PET-OMat-S (machine-learned potential) run on tetragonal SrZn2As2 [P4/nmm] finished: formation energy per atom = -0.49 eV per atom
SCAN run on tetragonal CdSnO2 [P4mm] (remark: doubtful: it includes the strain energy of another functional's geometry) finished: formation energy per atom = -1.10 eV per atom